Compound  Symmetry  Case  Method  Remark  Enthalpy of formation [eV per atom]
YSc2GaN4  P1, triclinic  P1 order with 50% unlike pairs  GGA-PBEsol  doubtful: it relaxed to a cell whose proportions differ from the given one's by over 8%  -1.5
Hf4Mo  C2/m, monoclinic  -  RPA@r2SCAN  -  0.1